Simulation summary

WC run on TiMo2W3PtAl [P1] (remark: doubtful: it includes the strain energy of another functional's geometry) finished: energy of mixing from TiMo5PtAl and TiW5PtAl in the Pmm2 structure = 3.106 meV/atom